Computed values

(0 1 1)-oriented ErUTe₄ surface (space group Imm2, orthorhombic) / RPBE / H adsorption energy (RPBE) 0.71 eV / energy of adsorption of OH (GGA-RPBE) -0.56 eV / RPBE-calculated ΔE_ads(H) − ΔE_ads(OH) 1.26 eV
Co5Al6 (space group Immm), (001) surface / RPBE / H adsorption energy (RPBE) -0.45 eV / S adsorption energy (RPBE) -1.52 eV / RPBE adsorption energy of H relative to that of S 1.07 eV
(1 0 0)-oriented γ′-Fe₃PtN surface / RPBE / H adsorption energy (RPBE) -0.38 eV / N adsorption energy (RPBE) 0.20 eV / RPBE adsorption energy of H relative to that of N -0.577 eV
Ga2SnTe (space group I-42d), (110) surface / RPBE (remark: relaxed again to a volume 9% larger than its try's) / H adsorption energy (RPBE) 0.35 eV
(1 0 3)-oriented SrNi₅P₂ surface (space group Immm, orthorhombic) / RPBE / H adsorption energy (RPBE) -0.58 eV / S adsorption energy (RPBE) -1.84 eV / RPBE adsorption energy of H relative to that of S 1.26 eV
TbFe4B (space group P6/mmm), (10-10) surface / RPBE / H adsorption energy (RPBE) -0.797 eV
(10-14)-oriented TiMoC₂ surface (space group R-3m, rhombohedral) / RPBE / H adsorption energy (RPBE) 0.07 eV / N adsorption energy (RPBE) -0.11 eV / RPBE adsorption energy of H relative to that of N 0.18 eV
wurtzite ZnS (space group P63mc), (11-20) surface / RPBE / H adsorption energy (RPBE) 1.86 eV
(0 1 0)-oriented CaPt surface (space group Cmcm, orthorhombic) / RPBE / H adsorption energy (RPBE) -0.66 eV / energy of adsorption of CH₃ (GGA-RPBE) 0.51 eV / RPBE-calculated ΔE_ads(H) − ΔE_ads(CH₃) -1.17 eV
YBiRu2O7 (space group Imma), (101) surface, slab: large / RPBE (remark: relaxed again into space group I2_12_12_1) / H adsorption energy (RPBE) -1.184 eV
(2 0 1)-oriented Mg₂Pd₅Tl surface (space group Pbam, orthorhombic) / RPBE / H adsorption energy (RPBE) -0.47 eV
TiCu₃Zn (space group Cmcm, orthorhombic) / RPBE (remark: relaxed again to a volume 8% larger than its try's) / H adsorption energy (RPBE) -0.49 eV
(1 0 0)-oriented titanium nitride surface / RPBE / H adsorption energy (RPBE) 0.396 eV
Pt3B (space group P6/mmm), (11-20) surface / RPBE / H adsorption energy (RPBE) -0.27 eV
(10-11)-oriented MgRuB surface (space group P6₂22, hexagonal), slab: large / RPBE / H adsorption energy (RPBE) -0.736 eV / energy of adsorption of CO (GGA-RPBE) -1.80 eV / RPBE-calculated ΔE_ads(H) − ΔE_ads(CO) 1.07 eV
(1 1 -2)-oriented Gd₅Ru₂O₁₂ surface (space group C2/m, monoclinic) / RPBE / H adsorption energy (RPBE) -0.62 eV / energy of adsorption of CH₃ (GGA-RPBE) 0.75 eV / RPBE-calculated ΔE_ads(H) − ΔE_ads(CH₃) -1.37 eV
spinel MnCr2S4 (space group Fd-3m), (111) surface / RPBE / H adsorption energy (RPBE) 0.29 eV / energy of adsorption of OH (GGA-RPBE) -0.68 eV / RPBE-calculated ΔE_ads(H) − ΔE_ads(OH) 0.97 eV
(0 0 1)-oriented Pt₆As surface (space group P4/mmm, tetragonal), slab: large / RPBE / H adsorption energy (RPBE) -0.42 eV / O adsorption energy (RPBE) 1.72 eV / RPBE adsorption energy of H relative to that of O -2.13 eV
(0001)-oriented Li₂ZnGe₃ surface (space group P3m1, trigonal) / RPBE / H adsorption energy (RPBE) -0.09 eV / N adsorption energy (RPBE) 0.66 eV / RPBE adsorption energy of H relative to that of N -0.751 eV
(0001)-oriented La₄Ir₂Cl surface (space group R-3m, rhombohedral) / RPBE / H adsorption energy (RPBE) -0.41 eV
(0 0 1)-oriented LiCuP surface (space group P4/nmm, tetragonal) / RPBE / H adsorption energy (RPBE) -0.16 eV / S adsorption energy (RPBE) -0.76 eV / RPBE adsorption energy of H relative to that of S 0.60 eV
(1 1 1)-oriented Sr₇Cu₄₄As₂₃ surface (space group Fm-3m, cubic) / RPBE / H adsorption energy (RPBE) 0.31 eV / O adsorption energy (RPBE) 0.26 eV / RPBE adsorption energy of H relative to that of O 0.05 eV
(0 0 1)-oriented Ti₂Cu₃ surface (space group P4/nmm, tetragonal) / RPBE / H adsorption energy (RPBE) -0.55 eV
(0 1 0)-oriented Ca₂NiIrO₆ surface (space group P2₁/c, monoclinic) / RPBE / H adsorption energy (RPBE) -1.40 eV
Sc3GeSe2 (space group Immm) / RPBE / H adsorption energy (RPBE) 0.30 eV
(0 0 1)-oriented MnGaSn surface (space group I4/mmm, tetragonal) / RPBE / H adsorption energy (RPBE) 0.21 eV
(0 1 0)-oriented Hg₂CdTe₃ surface (space group Cc, monoclinic) / RPBE (remark: relaxed again to a volume 11% larger than its try's) / H adsorption energy (RPBE) 1.05 eV
Ta₄CN (space group C2/m, monoclinic) / RPBE / H adsorption energy (RPBE) -0.94 eV / energy of adsorption of OH (GGA-RPBE) -1.322 eV / RPBE-calculated ΔE_ads(H) − ΔE_ads(OH) 0.39 eV
YTc4P2 (space group Cmmm), (010) surface / RPBE / H adsorption energy (RPBE) -0.37 eV / S adsorption energy (RPBE) -1.88 eV / RPBE adsorption energy of H relative to that of S 1.51 eV
MnSi2 (space group P4/mmm), (101) surface, slab: large / RPBE / H adsorption energy (RPBE) -0.32 eV / S adsorption energy (RPBE) -1.18 eV / RPBE adsorption energy of H relative to that of S 0.86 eV
(1 1 0)-oriented Pd₃As surface (space group I-4, tetragonal) / RPBE / H adsorption energy (RPBE) -0.05 eV / O adsorption energy (RPBE) 1.94 eV / RPBE adsorption energy of H relative to that of O -1.99 eV
(1 1 0)-oriented chalcopyrite copper indium diselenide surface (space group I-42d, tetragonal) / RPBE (remark: relaxed again to a volume 9% larger than its try's) / H adsorption energy (RPBE) 0.60 eV / energy of adsorption of OH (GGA-RPBE) 0.62 eV / RPBE-calculated ΔE_ads(H) − ΔE_ads(OH) -0.02 eV